Computed values

With LDA, we obtain for RuNbLiSi (space group F4̄3m, #216) a formation energy of -0.55 eV per atom.